First-principles data

crystal & symmetry & case & theory & vacancy formation energy of the least electronegative element [eV] & total magnetic moment difference (cell with one vacancy minus perfect cell) [Bohr magnetons] \\
\hline
orthorhombic Ru5Si3 & Pbam, orthorhombic & neutral Ru vacancy (V_{Ru}) & r²SCAN & 1.28 & 0.00 \\